Crystal & System & Theory & Remark & Mean ICOHP per H-O bond, added H with 1 O neighbors [eV] & Average H–O ICOBI of added H atoms coordinated to 1 O \\
\hline
α-quartz SiO2(10-10) with 7.6 vicinal silanols per nm², after adsorbing 6.1 HF per nm² & 1.31 nm² cell & r²SCAN+rVV10 & from a provisional projection & -8.77 & 0.70 \\